gas-phase ion-pair dissociation e⁻ + SnH2Br2 → SnHBr2⁺ + H⁻ + e⁻
functional: r2SCAN-D4//ωB97X-D3(BJ)
remark: not checked against measurements
minimum energy thermochemically required for the reaction at 0 K: 10.20 eV

gas-phase dissociative electron attachment e⁻ + Si(nPr) → Si + nPr⁻
functional: CCSD(T)//ωB97X-D3(BJ)
remark: not checked against measurements
minimum energy thermochemically required for the reaction at 0 K: 2.83 eV

gas-phase ion-pair dissociation e⁻ + HOF → OH⁺ + F⁻ + e⁻
functional: ωB97M-V//ωB97X-D3(BJ)
remark: not checked against measurements
minimum energy thermochemically required for the reaction at 0 K: 11.68 eV

the gas-phase dissociative electron attachment e⁻ + SiH3(CH2tBu) → SiH2(CH2tBu)⁻ + H
functional: r2SCAN-D4//ωB97X-D3(BJ)
remark: not checked against measurements
minimum energy thermochemically required for the reaction at 0 K: 2.59 eV

the gas-phase dissociative ionization e⁻ + WO2Br2 → WOBr2⁺ + O + 2 e⁻
functional: B2GP-PLYP-D3(BJ)//ωB97X-D3(BJ)
remark: not checked against measurements
minimum energy thermochemically required for the reaction at 0 K: 15.63 eV

the gas-phase dissociative ionization e⁻ + SiClI3 → SiClI2 + I⁺ + 2 e⁻
functional: ωB97M-V//ωB97X-D3(BJ)
remark: not checked against measurements
minimum energy thermochemically required for the reaction at 0 K: 13.19 eV

the gas-phase ion-pair formation e⁻ + pyrazine → C4H3N2⁺ (SMILES [c]1cnccn1) + H⁻ + e⁻
functional: PBE0-D3(BJ)//ωB97X-D3(BJ)
remark: not checked against measurements
minimum energy thermochemically required for the reaction at 0 K: 11.92 eV

gas-phase dissociative ionization e⁻ + CuCp(C2H4) → CuCp + C2H4⁺ + 2 e⁻
functional: ωB97M-V//ωB97X-D3(BJ)
remark: not checked against measurements
minimum energy thermochemically required for the reaction at 0 K: 11.86 eV